Calculated properties

[RPBE//rev-vdW-DF2] NH₃ on the mixed hafnium/nitrogen-terminated HfN (100) surface (remark: the same calculation in rev-vdW-DF2 missed its lab check on binding energies; the program warned about an electronic state): harmonic free energy of adsorption at 10 Pa and 200 °C = 0.50 eV, harmonic free energy of adsorption at 10 Pa and 300 °C = 0.71 eV, harmonic free energy of adsorption at 10 Pa and 400 °C = 0.92 eV
[RPBE//rev-vdW-DF2] AlH₂(Me-amd) on Ir(111), Me-amd: N,N'-dimethylacetamidinate (remark: the same calculation in rev-vdW-DF2 missed its lab check on binding energies; a bond is so stretched that an adsorbate may be little more than its pieces): harmonic free energy of adsorption at 10 Pa and 200 °C = -1.75 eV, harmonic free energy of adsorption at 10 Pa and 300 °C = -1.48 eV, harmonic free energy of adsorption at 10 Pa and 400 °C = -1.21 eV
[RPBE//rev-vdW-DF2] adsorbed CH₂NH on β-phase Mo₂N(001) with a mixed Mo–N termination (remark: the same calculation in rev-vdW-DF2 missed its lab check on binding energies): harmonic free energy of adsorption at 10 Pa and 200 °C = -0.19 eV, harmonic free energy of adsorption at 10 Pa and 300 °C = 0.09 eV, harmonic free energy of adsorption at 10 Pa and 400 °C = 0.36 eV
[rev-vdW-DF2] CH₃C(CH₂)NH₂ on the mixed aluminum/nickel-terminated NiAl (110) surface (remark: this method missed its lab check on binding energies): harmonic free energy of adsorption at 10 Pa and 200 °C = 0.37 eV, harmonic free energy of adsorption at 10 Pa and 300 °C = 0.62 eV, harmonic free energy of adsorption at 10 Pa and 400 °C = 0.87 eV
[rev-vdW-DF2] Co(acac)2 adsorbed on Al/Co-terminated CoAl(110), acac: acetylacetonate (remark: this method missed its lab check on binding energies): harmonic free energy of adsorption at 10 Pa and 200 °C = -1.01 eV, harmonic free energy of adsorption at 10 Pa and 300 °C = -0.64 eV, harmonic free energy of adsorption at 10 Pa and 400 °C = -0.27 eV
[optB88-vdW//rev-vdW-DF2] C6H6 adsorbed on Si-terminated tetragonal MoSi2(112) (remark: the same calculation in rev-vdW-DF2 missed its lab check on binding energies): harmonic free energy of adsorption at 10 Pa and 200 °C = 0.41 eV, harmonic free energy of adsorption at 10 Pa and 300 °C = 0.67 eV, harmonic free energy of adsorption at 10 Pa and 400 °C = 0.94 eV
[rev-vdW-DF2] c-CH₂CH₂CH₂CH₂CH₂/Rh(111) (remark: this method missed its lab check on binding energies): harmonic free energy of adsorption at 10 Pa and 200 °C = 0.50 eV, harmonic free energy of adsorption at 10 Pa and 300 °C = 0.74 eV, harmonic free energy of adsorption at 10 Pa and 400 °C = 0.98 eV
[optB88-vdW//rev-vdW-DF2] Hdmap adsorbed on Ni(111), Hdmap: 1-dimethylamino-2-propanol (remark: the same calculation in rev-vdW-DF2 missed its lab check on binding energies): harmonic free energy of adsorption at 10 Pa and 200 °C = 0.11 eV, harmonic free energy of adsorption at 10 Pa and 300 °C = 0.39 eV, harmonic free energy of adsorption at 10 Pa and 400 °C = 0.66 eV
[optB88-vdW//rev-vdW-DF2] adsorbed CH₃CHCH₂ on Al-terminated θ-CuAl₂(001) (remark: the same calculation in rev-vdW-DF2 missed its lab check on binding energies): harmonic free energy of adsorption at 10 Pa and 200 °C = 0.15 eV, harmonic free energy of adsorption at 10 Pa and 300 °C = 0.41 eV, harmonic free energy of adsorption at 10 Pa and 400 °C = 0.68 eV
[rev-vdW-DF2] O3 adsorbed on Ru(10-15) (remark: this method missed its lab check on binding energies; some starts fell apart, so it may be short-lived): harmonic free energy of adsorption at 10 Pa and 200 °C = -2.84 eV, harmonic free energy of adsorption at 10 Pa and 300 °C = -2.60 eV, harmonic free energy of adsorption at 10 Pa and 400 °C = -2.37 eV
[r²SCAN+rVV10//rev-vdW-DF2] cyclo[CH2CH2CH2CHCH] adsorbed on Si/Ti-terminated C54-TiSi2(131) (axes a < b < c) (remark: the same calculation in rev-vdW-DF2 missed its lab check on binding energies): harmonic free energy of adsorption at 10 Pa and 200 °C = -0.01 eV, harmonic free energy of adsorption at 10 Pa and 300 °C = 0.27 eV, harmonic free energy of adsorption at 10 Pa and 400 °C = 0.55 eV
[rev-vdW-DF2] H₂O on the silicon-terminated IrSi(011) surface, Miller index referred to axes b < a < c (remark: this method missed its lab check on binding energies): harmonic free energy of adsorption at 10 Pa and 200 °C = 0.39 eV, harmonic free energy of adsorption at 10 Pa and 300 °C = 0.61 eV, harmonic free energy of adsorption at 10 Pa and 400 °C = 0.83 eV
[r²SCAN+rVV10//rev-vdW-DF2] SiBr4 adsorbed on Si-terminated Mo5Si3(110) (remark: the same calculation in rev-vdW-DF2 missed its lab check on binding energies): harmonic free energy of adsorption at 10 Pa and 200 °C = 0.74 eV, harmonic free energy of adsorption at 10 Pa and 300 °C = 0.99 eV, harmonic free energy of adsorption at 10 Pa and 400 °C = 1.24 eV
[RPBE//rev-vdW-DF2] adsorbed Al(C₂H₅)F₂ on the Al-terminated γ-TiAl(110) surface (remark: the same calculation in rev-vdW-DF2 missed its lab check on binding energies): harmonic free energy of adsorption at 10 Pa and 200 °C = 0.13 eV, harmonic free energy of adsorption at 10 Pa and 300 °C = 0.41 eV, harmonic free energy of adsorption at 10 Pa and 400 °C = 0.69 eV
[optB88-vdW//rev-vdW-DF2] CH3C(CH2)OH adsorbed on Cu(111) (remark: the same calculation in rev-vdW-DF2 missed its lab check on binding energies): harmonic free energy of adsorption at 10 Pa and 200 °C = 0.53 eV, harmonic free energy of adsorption at 10 Pa and 300 °C = 0.77 eV, harmonic free energy of adsorption at 10 Pa and 400 °C = 1.01 eV
[r²SCAN+rVV10//rev-vdW-DF2] CH₃CH₂OH/Co(0001) (remark: the same calculation in rev-vdW-DF2 missed its lab check on binding energies): harmonic free energy of adsorption at 10 Pa and 200 °C = 0.41 eV, harmonic free energy of adsorption at 10 Pa and 300 °C = 0.65 eV, harmonic free energy of adsorption at 10 Pa and 400 °C = 0.89 eV
[rev-vdW-DF2] HfCl₄ on Si-terminated HfSi(210) (b < c < a setting) (remark: this method missed its lab check on binding energies): harmonic free energy of adsorption at 10 Pa and 200 °C = -1.31 eV, harmonic free energy of adsorption at 10 Pa and 300 °C = -1.04 eV, harmonic free energy of adsorption at 10 Pa and 400 °C = -0.77 eV
[rev-vdW-DF2] CH₃CHNCH₃ adsorbate on RuAl(100), Al-terminated (remark: this method missed its lab check on binding energies): harmonic free energy of adsorption at 10 Pa and 200 °C = -0.06 eV, harmonic free energy of adsorption at 10 Pa and 300 °C = 0.22 eV, harmonic free energy of adsorption at 10 Pa and 400 °C = 0.50 eV
[optB88-vdW//rev-vdW-DF2] Cl(ads) on IrAl(110), Al/Ir-terminated (remark: the same calculation in rev-vdW-DF2 missed its lab check on binding energies): harmonic free energy of adsorption at 10 Pa and 200 °C = -2.29 eV, harmonic free energy of adsorption at 10 Pa and 300 °C = -2.09 eV, harmonic free energy of adsorption at 10 Pa and 400 °C = -1.89 eV
[r²SCAN+rVV10//rev-vdW-DF2] H2O adsorbed on Al-terminated Al3Ti(110) (remark: the same calculation in rev-vdW-DF2 missed its lab check on binding energies): harmonic free energy of adsorption at 10 Pa and 200 °C = 0.47 eV, harmonic free energy of adsorption at 10 Pa and 300 °C = 0.68 eV, harmonic free energy of adsorption at 10 Pa and 400 °C = 0.89 eV
[r²SCAN+rVV10//rev-vdW-DF2] CO adsorbed on Ru/Si-terminated CsCl-type RuSi(110) (remark: the same calculation in rev-vdW-DF2 missed its lab check on binding energies): harmonic free energy of adsorption at 10 Pa and 200 °C = -0.71 eV, harmonic free energy of adsorption at 10 Pa and 300 °C = -0.48 eV, harmonic free energy of adsorption at 10 Pa and 400 °C = -0.26 eV
[r²SCAN+rVV10//rev-vdW-DF2] Ta(N(CH₃)₂)5(ads) on Al₃Ta(110) (Al termination) (remark: the same calculation in rev-vdW-DF2 missed its lab check on binding energies): harmonic free energy of adsorption at 10 Pa and 200 °C = 0.57 eV, harmonic free energy of adsorption at 10 Pa and 300 °C = 0.86 eV, harmonic free energy of adsorption at 10 Pa and 400 °C = 1.15 eV
[rev-vdW-DF2] WOCl4 adsorbed on Si-terminated tetragonal WSi2(112) (remark: this method missed its lab check on binding energies; some starts fell apart, so it may be short-lived): harmonic free energy of adsorption at 10 Pa and 200 °C = -0.95 eV, harmonic free energy of adsorption at 10 Pa and 300 °C = -0.68 eV, harmonic free energy of adsorption at 10 Pa and 400 °C = -0.41 eV
[optB88-vdW//rev-vdW-DF2] HCN adsorbate on NiSi₂(111), Si-terminated (remark: the same calculation in rev-vdW-DF2 missed its lab check on binding energies): harmonic free energy of adsorption at 10 Pa and 200 °C = 0.37 eV, harmonic free energy of adsorption at 10 Pa and 300 °C = 0.63 eV, harmonic free energy of adsorption at 10 Pa and 400 °C = 0.88 eV
[rev-vdW-DF2] Si(CH₃)₃(N(CH₃)₂)/W(110) (remark: this method missed its lab check on binding energies): harmonic free energy of adsorption at 10 Pa and 200 °C = 0.29 eV, harmonic free energy of adsorption at 10 Pa and 300 °C = 0.59 eV, harmonic free energy of adsorption at 10 Pa and 400 °C = 0.88 eV
[optB88-vdW//rev-vdW-DF2] CH₃N(CH₃)CH₂CHNCH₃ adsorbate on CoSi₂(111), Si-terminated (remark: the same calculation in rev-vdW-DF2 missed its lab check on binding energies): harmonic free energy of adsorption at 10 Pa and 200 °C = -0.45 eV, harmonic free energy of adsorption at 10 Pa and 300 °C = -0.13 eV, harmonic free energy of adsorption at 10 Pa and 400 °C = 0.19 eV
[optB88-vdW//rev-vdW-DF2] CpH adsorbed on Si-terminated TiSi(210) (axes b < c < a) (remark: the same calculation in rev-vdW-DF2 missed its lab check on binding energies): harmonic free energy of adsorption at 10 Pa and 200 °C = 0.42 eV, harmonic free energy of adsorption at 10 Pa and 300 °C = 0.69 eV, harmonic free energy of adsorption at 10 Pa and 400 °C = 0.96 eV
[RPBE//rev-vdW-DF2] MoCl₃/Mo(110) (remark: the same calculation in rev-vdW-DF2 missed its lab check on binding energies; some starts fell apart, so it may be short-lived): harmonic free energy of adsorption at 10 Pa and 200 °C = -1.76 eV, harmonic free energy of adsorption at 10 Pa and 300 °C = -1.47 eV, harmonic free energy of adsorption at 10 Pa and 400 °C = -1.18 eV
[rev-vdW-DF2] ring fragment cyclo[CH₂CH₂CH₂CH₂CH₂] adsorbed on the Si-terminated Mo₃Si(110) facet (remark: this method missed its lab check on binding energies): harmonic free energy of adsorption at 10 Pa and 200 °C = 0.68 eV, harmonic free energy of adsorption at 10 Pa and 300 °C = 0.91 eV, harmonic free energy of adsorption at 10 Pa and 400 °C = 1.15 eV
[r²SCAN+rVV10//rev-vdW-DF2] CH₄ adsorbate on NbSi₂(101̄2), Si-terminated (remark: the same calculation in rev-vdW-DF2 missed its lab check on binding energies): harmonic free energy of adsorption at 10 Pa and 200 °C = 0.67 eV, harmonic free energy of adsorption at 10 Pa and 300 °C = 0.82 eV, harmonic free energy of adsorption at 10 Pa and 400 °C = 0.97 eV
[RPBE//rev-vdW-DF2] Al(CH₃CH(CH₂)CH₃)Cl₂* on Al/Sc-terminated Al₃Sc(111) (remark: the same calculation in rev-vdW-DF2 missed its lab check on binding energies): harmonic free energy of adsorption at 10 Pa and 200 °C = 0.76 eV, harmonic free energy of adsorption at 10 Pa and 300 °C = 1.04 eV, harmonic free energy of adsorption at 10 Pa and 400 °C = 1.32 eV
[r²SCAN+rVV10//rev-vdW-DF2] N2 adsorbed on Si-terminated ZrSi2(021) (axes c < a < b) (remark: the same calculation in rev-vdW-DF2 missed its lab check on binding energies): harmonic free energy of adsorption at 10 Pa and 200 °C = 0.74 eV, harmonic free energy of adsorption at 10 Pa and 300 °C = 0.95 eV, harmonic free energy of adsorption at 10 Pa and 400 °C = 1.17 eV